First-principles data

Formula & Symmetry & Theory & Magnetic moment per atom [μB/atom] \\
\hline
tetragonal Ga$_2$Pt$_9$Cr & P4/mmm & DFT (r2SCAN) & 0.23 \\
rhombohedral La$_2$N & R$\bar{3}$m & r2SCAN+rVV10 & 0.29 \\
NbCr2P & Cmcm & DFT (r2SCAN) & 0.00 \\
monoclinic CeLiCsCl$_5$ & C2/c & r2SCAN+U & 0.00 \\
hexagonal Ag$_2$Ni$_3$Ba & P6/mmm & DFT (r2SCAN) & 0.16 \\
monoclinic Cu$_3$(CO$_3$)$_2$(OH)$_2$ & P2$_1$/c & r2SCAN+U & 0.00 \\
orthorhombic IrLa$_4$ & Cmce & DFT (r2SCAN) & 0.14 \\
tetragonal Pt$_4$Rh & I4/m & DFT (r2SCAN) & 0.48 \\
tetragonal Sn$_2$Cu$_2$Ce & P4/nmm & DFT (r2SCAN) & 0.00 \\
monoclinic W$_2$TaAlO$_8$ & P2/c & r2SCAN+U & 0.00 \\
monoclinic Cu$_2$PtSc$_8$ & C2/m & DFT (r2SCAN) & 0.00 \\
orthorhombic AmOS & Cmce & DFT (r2SCAN) & 0.00 \\
tetragonal Pt$_2$MnNb & P4/mmm & DFT (r2SCAN) & 0.48 \\
tetragonal Pd$_{12}$Cr$_3$Ti & P4/mmm & DFT (r2SCAN) & 0.00 \\
orthorhombic ZrAmF$_6$ & Cmme & DFT (r2SCAN) & 0.88 \\
orthorhombic Pu$_2$SrRb$_2$O$_7$ & Aem2 & r2SCAN+U & 0.00 \\
orthorhombic RhAcK$_2$O$_5$ & Immm & DFT (r2SCAN) & 0.00 \\
tetragonal BiEuFr & P4/nmm & r2SCAN+rVV10 & 0.00 \\
cubic PuInF$_6$ & Fm$\bar{3}$m & r2SCAN+U & 0.62 \\
tetragonal Zr$_4$Y$_5$ & I4/mmm & DFT (r2SCAN) & 0.00 \\
orthorhombic PuPdSrSe$_3$ & Cmcm & DFT (r2SCAN) & 0.67 \\
Ti4CrSi3 & I4/mcm & DFT (r2SCAN) & 0.00 \\
tetragonal Zn$_2$MgCa$_7$ & I4/mmm & DFT (r2SCAN) & 0.26 \\
YMn2Ge2 & I4/mmm & DFT (r2SCAN) & 0.00 \\